Simulation summary

crystal; symmetry; system; functional; total energy per atom referenced to zero strain [meV/atom]; σ_uniaxial (tensile > 0) [GPa]
trigonal ordered In0.5Al0.5P; P3m1, trigonal; -2.25% [0001] uniaxial strain; DFT (LDA); 5.094; -3.210